DFT results

Compound, System, Theory, Remark, Result
amorphous Al2O3 on amorphous InGaZnO4, O atom (bonded to 3 Al at 1.80 to 1.98 Å; 4.7 Å from the defect's centre; 1.2 Å into the amorphous Al2O3 from the interface) at an O vacancy (charge +2; 2.0 Å into the amorphous Al2O3 from the interface) in a stack, r²SCAN ΔSCF on HSE06 geometries, atoms' shifts narrowly missed their lab check; one small model of the interface; includes a wider rearrangement of the stack; the band offset between the layers probably has the wrong sign; not converged with the cell's size, O 1s chemical shift from the average binding energy in the bulk-like region of the amorphous InGaZnO4 in the absence of the defect 1.26 eV
vacuum-separated HfO2 (100) slab containing 2 cation planes and constructed from the non-centrosymmetric orthorhombic structure (space group Pca2_1), "c-axis polarization, 2 H2O added to each side of the slab, in-plane cell area 25 Å²", r²SCAN on r²SCAN+rVV10 geometries, not checked against measurements, "relative energy (references: bulk monoclinic P21/c and free H2O, 0 K) -19.5 meV per cation; bulk energy difference ΔE, parent phase minus monoclinic (P21/c) phase 61.7 meV per cation"